We ran r²SCAN0 on a neutral V_{N} center (site 1 of 8) in Al6InScN8 (P3m1, trigonal) (64-atom host supercell) and found that its computed occupied-unoccupied gap is 0.000 eV and its largest on-site spin moment is 0.041 μ_B. When a Pb_{Au} center in AuAgRb2H6 (I4/mmm, tetragonal) (on 1 of 4 sublattice sites) is calculated with AK13, the computed occupied-unoccupied gap is 0.000 eV. When Sb substituting for Ge (site 4 of 6) in Ge3Si (P21/m) (1 in 24) is calculated with GFN1-xTB (tight binding), the computed occupied-unoccupied gap is 0.000 eV. We ran DFT-HSE06 on a Se_{Sb} center (site 2 of 2) in AlIn3As2Sb2 (P3m1, trigonal) (on 1 of 8 sublattice sites) and found that its computed occupied-unoccupied gap is 0.000 eV.